According to LAK on r2SCAN geometries, an O atom (bonded to 2 Ga and 1 Zn; 3.02 Å from the defect) at interstitial H (charge -1; as a hydroxyl; nearest metals Zn at 2.4 Å, Ga at 2.5 Å, Ga at 2.6 Å, Zn at 2.6 Å and Ga at 2.9 Å) in gallium zinc oxide (amorphous, 1 Ga per 1 Zn) (remark: such values missed their lab check; a learned potential made the glass; metals trap two of the electrons) has a C_Q(¹⁷O) of 4.31 MHz.

According to r²SCAN, α-Ga2O3 in space group R-3c with Ti on 1.56% of its Ga sites, N(Ti) = 6.5×10²⁰ cm⁻³ (periodic charge-neutral dopants, lattice of the undoped crystal from r2SCAN, site point group 1, no spin-orbit coupling) (remark: not checked against measurements; another form is close in energy, and other methods may prefer it; dopant states pin the Fermi level, so the carrier count is an estimate) has an energy shift of the top of the valence band on doping, with the cores of the host atoms lined up of -0.009 eV, an unfolded weight at the valence band edge Ev of 99 %, a Ti character of the VBM of 0.1 %, a VB edge exchange splitting (minority spin minus majority spin) of 0.001 eV, a ΔEC on doping (host-core aligned) of 0.051 eV and a spectral weight PKm(k) of the conduction band edge state of 99 %.

At the HSE06 level, a N–B defect pair (N_O–B_Mg) in MgO (charge +1, spin 1/2, about Cs symmetry, nucleus: O with 6 Mg at 2.08 to 2.18 Å, 2.93 Å from the atom with the most spin, mean of 2 alike) (remark: this charge is never the stable one) shows a ¹⁷O Fermi contact term of -7.91 MHz, an electron–nuclear dipolar coupling constant T for ¹⁷O (A∥ = A_iso + 2T) of -7.85 MHz, an e²qQ/h for ¹⁷O of -0.85 MHz, a quadrupole asymmetry parameter of 0.53, a ∫(ρ↑ − ρ↓) dV over the atom's Voronoi cell of 0.044 electrons and a s contribution to the site's PAW-sphere spin magnetisation of 0.001 electrons.

At the DD-r2SCAN level, a vacancy–vacancy defect pair (V_O–V_O) in m-HfO2 (on O bonded to 4 Hf at 2.20 Å on average and O bonded to 4 Hf at 2.20 Å on average, magnetization 0 μB per cell at charge 0 and 1 μB per cell at charge -1, not the lowest-energy form at charge 0) (remark: such values missed their lab check) shows a vertical photoluminescence energy for electron capture at charge 0 of 0.51 eV and a vertical photoionisation energy for electron release from charge state -1 of 1.97 eV.

According to r2SCAN+rVV10//rev-vdW-DF2, the reaction HCOOH* → CHOH* + O* on Rh(111) precovered with 1.3 hfac per nm² (1.57 nm² cell, hfac: hexafluoroacetylacetonate) (remark: the same calculation in rev-vdW-DF2 missed its lab check on clean surfaces' barriers; the barrier may be too high, as the path starts above the reactants' lowest state; any barrier to entering the layer is left out; the slab's lower magnetic state isn't used) has an Ea,app (from the gas-phase reactant) of -0.03 eV.

According to DD-PBE0 on HSE06 geometries, a N–Ga defect pair (N_O–Ga_Al) in α-Al2O3 (R-3c, #167) (charge 0, spin 1/2, about C1 symmetry, nucleus: Al with 5 O at 1.86 to 2.00 Å and 1 N at 1.89 Å, 1.89 Å from the atom with the most spin) has a ²⁷Al CQ of -6.13 MHz and a ∫(ρ↑ − ρ↓) dV over the atom's Voronoi cell of 0.001 electrons.

According to PBE0-D3(BJ)//ωB97X-D3(BJ), the protolytic elimination of HCl from IrCl3 + HCOOH to form Ir(HCOO)Cl2 in the gas phase (remark: the same calculation in ωB97M-V missed its lab check on activation energies; strong spin-orbit coupling is left out) has an activation enthalpy at 298 K relative to the separated reactants on the triplet surface of -7.4 kJ mol⁻¹.

At the HSE06 level, a C–Au defect pair (C_Si–Au_Si) in Si (ground-state structure at each charge state q) shows a relaxation volume (charge state +1, electron reservoir at the VBM) of -22.0 Å³, a defect relaxation volume in charge state +1 at EF = E_CBM of -24.8 Å³, a ∂E^f/∂ε_biax, (001) plane, tensile ε > 0, q = +1, EF = VBM of 169 meV/%, a strain derivative of the defect formation energy for uniaxial stress along [110] (tensile strain positive), charge state +1, EF at the VBM, minimum over defect orientations of 5 meV/% and a max ∂E_form/∂ε for [110] uniaxial stress, tension positive, maximum taken over orientations, charge state q = +1, εF = VBM of 153 meV/%.

According to LDA, (Be, Si)-codoped w-GaN with Be on 4.17% and Si on 4.17% of cation sites (zero external stress, random alloy modelled by one Ga44Be2Si2N48 SQS) (remark: the same calculation in r2SCAN+rVV10 missed its lab check) has an ε∞,⊥ of 5.55 and a high-frequency dielectric constant parallel to the c axis of 5.73.

At the HSE06 on r2SCAN geometries level, a Zn atom (bonded to 4 O; 3.31 Å from the defect) at interstitial H (charge +1; as a hydroxyl; nearest metals Zn at 2.4 Å, Ga at 2.4 Å, Zn at 2.6 Å, In at 2.7 Å and Ga at 3.3 Å) in amorphous 1:1:4 indium-gallium-zinc oxide (remark: such values missed their lab check; a learned potential made the glass; includes a lasting rearrangement of the glass) shows a ⁶⁷Zn C_Q of -13.5 MHz.

According to r2SCAN+rVV10, the reaction Zn-O + NH3 → Zn-NH2 + H-O of one molecule with one Zn-O bond in amorphous InGaZnO4 network (at one 1.97 Å bond picked for a low transition state, with the attacked Zn bonded to 5 O, and the leaving O to 2 Zn, 1 Ga and 1 In at angles of 91°, 104° and 148° to the bond) (remark: a learned potential made the glass) has a computed Γ-point band gap of the cell before the molecule is introduced of 1.43 eV and a computed Eg(Γ) of the cell in the reactant complex of 1.48 eV.

At the LDA level, a MoSSe homobilayer with atomic sequence Se-Mo-S-S-Mo-Se from the bottom, stacked midway between AbA BcB and AbA CaC (8 GPa pressure applied perpendicular to the layers, first letter is the lowest site, anion sites in capitals) (remark: not checked against measurements) shows a total energy (enthalpy under pressure) referenced to AbA BcB stacking of 69.10 meV per unit cell and a distance from the top atomic plane of the lower layer to the bottom atomic plane of the upper layer of 2.511 Å.